{"compound": "MgZn5S4Se2", "space_group": "P3m1", "system": "neutral Se-on-S antisite (site 1 of 4), 36-atom cell", "method": "DD-PBE0", "computed maximum gap around the Fermi energy [eV]": 2.877, "computed HOMO-LUMO energy gap ΔEHL [eV]": 2.877}
{"compound": "La2AsTe", "space_group": "R-3m", "method": "HSE06", "electronic DOS in a window of about ±0.4 eV centered on the Fermi energy [states/eV per atom]": 0.344}
{"compound": "Co1 Ga1 Sc2", "system": "(110) film, ca. 9 Å thick, outermost gallium exchanged for ruthenium", "method": "PBEsol", "electronic DOS in a window of about ±0.2 eV centered on the Fermi energy [states/eV per atom]": 1.000, "spin polarization near EF [%]": -1.44}
{"compound": "orthorhombic Ni2 O5 P1", "space_group": "No. 70", "system": "neutral antisite Ni on the P sublattice (Ni_P), supercell size: 32 atoms", "method": "r2SCAN", "electronic DOS in a window of about ±0.4 eV centered on the Fermi energy [states/eV per atom]": 0.291, "spin polarization near EF [%]": -3.87, "net spin magnetisation per cell [μB]": 1.337, "maximum site-projected spin moment [μB]": 1.390}
{"compound": "monoclinic Au2 Co1 Pd1 Sn4", "space_group": "No. 12", "system": "(010)-oriented surface, t_film = 10.3 Å", "method": "BLYP", "electronic DOS in a window of about ±0.2 eV centered on the Fermi energy [states/eV per atom]": 0.652}
{"compound": "SrMgPd2", "space_group": "R-3m", "method": "r2SCAN", "ΔHf [eV/atom]": -0.60}
{"compound": "tetragonal Se4 Sr5 Te1", "space_group": "No. 87", "method": "MACE-MPA-0 (machine-learned potential)", "remark": "without LO-TO splitting", "maximum zone-center phonon frequency (no LO-TO splitting) [cm-1]": 154}
{"compound": "orthorhombic Al1 Ca1 Ga1 S4", "space_group": "No. 63", "system": "neutral interstitial S (Sᵢ), supercell size: 56 atoms", "method": "B1WC", "computed maximum gap around the Fermi energy [eV]": 2.893, "computed HOMO-LUMO energy gap ΔEHL [eV]": 2.893}
{"compound": "PtS2Cl2", "space_group": "C2/m", "system": "sheet, 1 layer", "method": "HSE06+D3", "electron affinity χ [eV]": 5.99}
{"compound": "monoclinic Al2 Ti1", "space_group": "No. 10", "method": "SCAN", "electronic DOS in a window of about ±0.4 eV centered on the Fermi energy [states/eV per atom]": 0.439}
{"compound": "orthorhombic As2 Ga3 In2 Sb3", "space_group": "No. 44", "system": "(010)-oriented surface, t_film = 8.6 Å", "method": "vdW-DF-cx", "VBM depth below vacuum [eV]": 4.44}
{"compound": "Ru2Ni3Si5", "space_group": "Cmmm", "method": "vdW-DF3-opt2", "electronic DOS in a window of about ±0.4 eV centered on the Fermi energy [states/eV per atom]": 0.372}
{"compound": "ferroelectric LiNbO₃", "space_group": "No. 161", "system": "Zn incorporated on the Nb sublattice (Zn_Nb), substitution level 1/8", "method": "r2SCAN", "net spin magnetisation per cell [μB]": 3, "maximum site-projected spin moment [μB]": 0.708}
{"compound": "trigonal Co2 Ni1 Si5 Ta1", "space_group": "No. 156", "system": "(112̄0)-oriented surface, t_film = 7.6 Å", "method": "BLYP", "electronic DOS in a window of about ±0.2 eV centered on the Fermi energy [states/eV per atom]": 0.504}
{"compound": "Li8Te3SeO16", "space_group": "P2", "method": "PBEsol", "K0 [GPa]": 73}
{"compound": "InGa5TeSeS4", "space_group": "Cm", "method": "r²SCAN+D3(BJ)", "average distance between Se and its 3 nearest neighbours [Å]": 2.468, "average distance between S and its 3 nearest neighbours [Å]": 2.377}
{"compound": "ReSTe", "space_group": "P-1", "system": "sheet, 2 layers", "method": "r²SCAN+D3(BJ)", "electron affinity χ [eV]": 4.14}
{"compound": "MAX-phase Ti₂GaN", "system": "(101̄0)-oriented surface, t_film = 12.9 Å", "method": "N12", "work function Φ [eV]": 3.51}
{"compound": "Fe2Mo", "space_group": "P63/mmc", "method": "SevenNet-0 (machine-learned potential)", "average volume per atom [A^3/atom]": 12.1}
{"compound": "triclinic Cs2 Li2 O4 Si1", "space_group": "No. 2", "method": "r2SCAN", "remark": "doubtful", "hole effective mass (harmonic mean over directions) [mₑ]": 3.781}
{"compound": "WSi3C4", "space_group": "Cm", "system": "(010) surface, 4.6 Å film", "method": "r2SCAN", "electron affinity χ [eV]": 4.73}
{"compound": "orthorhombic Ag2 S2 Sr1", "space_group": "No. 70", "system": "K incorporated on the Sr sublattice (K_Sr), substitution level 1/6", "method": "PBEsol", "computed maximum gap around the Fermi energy [eV]": 1.819, "computed HOMO-LUMO energy gap ΔEHL [eV]": 0.000}
{"compound": "monoclinic Gd1 S2", "space_group": "No. 14", "system": "(001)-oriented surface, t_film = 11.6 Å", "method": "HSE06", "maximum site-projected spin moment [μB]": 7.014}
{"compound": "monoclinic Se4 Te1 V1", "space_group": "No. 12", "system": "Sb incorporated on the Te sublattice (Sb_Te), substitution level 1/6", "method": "r2SCAN", "remark": "doubtful: it includes the strain energy of another functional's geometry", "substitutional energy [eV]": -0.76}
{"compound": "cubic Mn2 Ti1", "space_group": "No. 227", "system": "Fe incorporated on the Mn sublattice (Fe_Mn), substitution level 1/16", "method": "r2SCAN", "remark": "doubtful", "electronic DOS in a window of about ±0.4 eV centered on the Fermi energy [states/eV per atom]": 0.716, "spin polarization near EF [%]": -0.78, "net spin magnetisation per cell [μB]": 17.27, "maximum site-projected spin moment [μB]": 2.784}
{"compound": "orthorhombic S2 Se2 U1 Zr1", "space_group": "No. 31", "method": "HSE06", "net magnetization [Bohr magnetons per atom]": 0.33}
{"compound": "CsMnVCl6", "space_group": "P312", "system": "(11-20) surface, 12.6 Å film", "method": "r2SCAN", "VBM depth below vacuum [eV]": 6.18}
{"compound": "Pt7Cu", "space_group": "Fm-3m", "system": "Ag substituting for Cu, 1 in 4", "method": "r2SCAN", "electronic DOS in a window of about ±0.4 eV centered on the Fermi energy [states/eV per atom]": 1.114}
{"compound": "monoclinic Co1 Cr2 Se4", "space_group": "No. 12", "system": "(110)-oriented surface, t_film = 10.2 Å", "method": "PBEsol", "remark": "doubtful", "electronic DOS in a window of about ±0.2 eV centered on the Fermi energy [states/eV per atom]": 0.643, "spin polarization near EF [%]": 29.12, "maximum site-projected spin moment [μB]": 2.677}
{"compound": "monoclinic Ge4 Hf2 Ti3", "space_group": "No. 14", "method": "PBEsol", "K0 [GPa]": 148}
{"compound": "NbNiTe5", "space_group": "Cmcm", "system": "sheet, 1 layer", "method": "r²SCAN+D3(BJ)", "⟨dNN⟩ [Å]": 2.646, "thickness d from the bottommost to the topmost atom [Å]": 4.439, "a-axis lattice constant [Å]": 3.690, "cell length b [Å]": 14.97}
{"compound": "Hf2Al", "space_group": "P63/mmc", "method": "revTPSS", "ΔHf [eV/atom]": -0.28}